Computed values

compound, space group, system, theory, remark, result
amorphous In-Ga mixed oxide with a molar In-to-Ga ratio of 3:1, -, "O atom (bonded to 1 In and 2 Ga at 1.85 to 2.20 Å), defect-free, quenched sample 3", LAK on r²SCAN geometries, such values missed their lab check; a learned potential made the glass, electric quadrupole coupling constant C_Q of the O-17 nucleus 4.22 MHz
Si-doped (11-23)[1-100] symmetric tilt grain boundary in hcp Ru, -, "substituting for Ru, 1.21 solute atoms per nm²", r²SCAN + Landauer transport, this method missed its lab check on pure metals' clean boundaries; may not be converged, added area-specific resistance vs. the undoped boundary 0.021 fΩ m²; resistance-area product 0.670 fΩ m²; mean electron reflection probability 53.9 %; area-normalized Landauer conductance 0.8038 ×10¹⁵ S/m²
"aqueous conversion of [LaF4(H2O)3]⁻ (distorted pentagonal bipyramidal, singlet) to [LaF4(H2O)2]⁻ (octahedral, singlet)", -, balanced by liquid water, ωB97M-V/SMD//B3LYP-D4 with no outer waters, not checked against measurements, standard-state Gibbs free energy change (25 °C) -5.4 kJ mol⁻¹
α-silicon nitride, -, "substitutional yttrium on the silicon site (Y_Si), on the 6c site with 4 N neighbours at a mean 1.74 Å", r²SCAN with HSE06 band edges, this method missed its lab check, lower end of the stable charge-state range -1 e
polar orthorhombic (Pca21) HfO2 with Ce on 25% of the cation sites, -, "stress-free, one quasi-random Hf24Ce8O64 cell", HSE06, -, "average clamped static dielectric constant 26.8; low-frequency dielectric constant along [100], the long axis, at constant strain 22.2; clamped static relative permittivity along b 27.1; low-frequency dielectric constant along [001], the polar axis, at constant strain 31.0"
gas-phase dissociation ZrCl3(OiPr) → ZrCl2(OiPr) + Cl, -, -, r²SCAN-D4//ωB97X-D3(BJ), not checked against measurements, bond dissociation energy at 0 K 5.04 eV
"the first transition state in the aqueous cleavage of the Si-N bond of SiF-NH at a corner of the cage Si4(NH)6, whose other corners bear H (a cluster model of silicon nitride) by HF with H3O⁺", -, "3 further explicit waters, etchant at 1 mol/L, its parts already together, associative path; at this point: Si-F forms and 2 H transfers", ωB97M-V/SMD//B3LYP-D4, -, Si–N(leaving group) Wiberg bond index 0.56; IAO net charge q(Si) of the central atom 1.84 e; leaving-nitrogen IAO charge -0.97 e; WBI of the forming Si–F bond 0.15
"surface reaction CH3NCH_ads → CH3N_ads + CH_ads on C54 TiSi2(111), Si termination", -, -, harmonic transition-state theory on RPBE//rev-vdW-DF2, the surface itself rearranges, "log10 of the forward rate constant in s⁻¹ at 200 °C 4.3; log10 of the forward rate constant in s⁻¹ at 300 °C 6.0; log10 of the forward rate constant in s⁻¹ at 400 °C 7.2; log10 of the site-normalized backward rate constant in s⁻¹ at unit coverages, 300 °C 2.4"
a free-standing (010) film of 6 cation layers cut from polar orthorhombic (Pca21) ZrO2, -, "polar axis c, at +1.5% biaxial strain, bare", one-shot HSE06 on r²SCAN+rVV10 orbitals and geometries, this method missed its lab check; it may have no barrier to the lower form; only metastable; the k-mesh can miss a band edge, average bulk-referenced IP of the two surfaces 8.52 eV
amorphous InGaZnO4 cooled from the melt at 270 K/ps, -, "Ga atom (neighbours O at 1.88, 1.88, 1.98 and 1.99 Å; H at 1.80 Å; nearest metal In at 2.99 Å; 1.8 Å from the defect) at an O vacancy holding one H (charge +1; as H on metal; the missing O was bonded to 1 In, 1 Ga and 1 Zn; nearest metals Ga at 2.0 Å, In at 2.1 Å, Zn at 2.7 Å, In at 3.1 Å and Ga at 3.4 Å)", HSE06 ΔSCF on r²SCAN geometries, "not checked against measurements; a learned potential made the glass; without the cell's charged background, about 0.2 eV higher per unit of positive charge", "Ga 2p chemical shift in binding energy, referenced to the average of all Ga sites in the defect-free film 0.02 eV"
Al3Pt2, P-3m1, carbon interstitial (C_i), PBEsol, not checked against measurements, "formation energy relative to the most stable C site in the extreme Pt-rich limit, where a native defect has zero formation energy 0.00 eV; formation energy relative to the most stable C site in the extreme Al-rich limit, where a native defect has zero formation energy 1.56 eV; defect formation energy relative to the lowest-energy C site, with chemical potentials halfway between their extremes 0.43 eV"
chlorine-containing Σ = 13 (431)[-111] symmetrical tilt boundary in body-centred cubic Mo, -, "interstitial, 0.99 solute atoms per nm²", PBEsol + Landauer transport, the same calculation in r2SCAN missed its lab check on pure metals' clean boundaries; may not be converged, added area-specific resistance vs. the undoped boundary 0.074 fΩ m²; resistance-area product 0.845 fΩ m²; mean electron reflection probability 50.9 %; area-normalized Landauer conductance 0.6028 ×10¹⁵ S/m²
In2O3 in the amorphous phase, -, "O atom (bonded to 4 In; 3.43 Å from the defect) at interstitial H (charge -1; as a hydroxyl; nearest metals In at 2.7 Å, In at 2.7 Å, In at 2.8 Å, In at 3.0 Å and In at 3.1 Å)", r2SCAN, "such values missed their lab check; a learned potential made the glass; it may ionize in a larger cell; metals trap two of the electrons, and in HSE06 such forms are almost never as stable as charge +1", electric quadrupole coupling constant C_Q of the O-17 nucleus 1.67 MHz; EFG asymmetry parameter η 0.28
amorphous In-Ga-Zn oxide (In:Ga:Zn = 2:1:2), -, "O atom (bonded to 2 In and 2 Zn; 2.97 Å from the defect) at an O vacancy (charge 0; the missing O was bonded to 1 In, 1 Ga and 1 Zn; nearest metals Ga at 1.5 Å, Zn at 1.6 Å, In at 2.2 Å, Zn at 3.3 Å and Zn at 3.4 Å)", HSE06 on r²SCAN geometries, such values missed their lab check; a learned potential made the glass, electric quadrupole coupling constant C_Q of the O-17 nucleus 2.99 MHz
SiClCH3 on the Co/Si-terminated (100) surface of CoSi, -, -, rev-vdW-DF2, -, nearest surface Co distance from adsorbate Si 2.29 Å; d_min(Si_ads-Si_surf) 2.61 Å; nearest surface Co distance from adsorbate Cl 2.41 Å; length of the C–H bond in the adsorbed state 1.10 Å; length of the C–Si bond in the adsorbed state 1.89 Å; length of the Si–Cl bond in the adsorbed state 2.27 Å
Hf0.5Zr0.5O2 (polar orthorhombic Pca2₁) doped with Sr on 6.25% of the cation sublattice and charge-balanced by vacancies on 3.12% of O sites, -, "(111) film at -2% biaxial strain, one quasi-random Hf15Zr15Sr2O62 cell, single domain, axis 1 the long one and 3 along the polarization as counted from fluorite", r²SCAN+rVV10, not checked against measurements, piezoelectric stress coefficient e33 -1.71 C/m2; piezoelectric stress coefficient e31 -0.42 C/m2; piezoelectric stress coefficient e32 -1.98 C/m2; piezoelectric stress coefficient e15 -0.01 C/m2; piezoelectric stress coefficient e24 0.63 C/m2